Simulation summary

bare amorphous InGaZnO4, O atom (bonded to C, and to Zn of the surface) of intact adsorbed CO2, coverage 0.86 per nm²
functional: r2SCAN ΔSCF on r2SCAN+rVV10 geometries
remark: not checked against measurements; one small patch, and a learned potential made the glass; a bond of the surface opens
core-level O 1s binding-energy shift (relative to O bonded to C in gaseous CO2): -3.49 eV
initial-state part of the O 1s shift (relative to O bonded to C in gaseous CO2): -0.99 eV
final-state (screening) part of the O 1s shift (relative to O bonded to C in gaseous CO2): -2.50 eV

a-SiO2 (4.1 Si-CH3/nm²), etch step (*O)3Si(CH3) + HF(g) + H2O(g) → (*O)2SiF(CH3) + *OH + H2O(g) (HF breaking the Si-O back bond, with H2O as the proton's relay), reaction site: Si, initial bonds to O: 1.62, 1.64 and 1.67 Å, to C: 1.85 Å, bond broken: 1.62 Å, cell area: 1.45 nm²
functional: r2SCAN+rVV10
remark: not checked against measurements; may include the release of crowding strain; one patch of a glass that a learned potential made; one site of one small amorphous model
reaction energy (from the separated reactants to the separated products): -0.21 eV
reaction energy (from the separated reactants to the adsorbed products, before desorption): -0.79 eV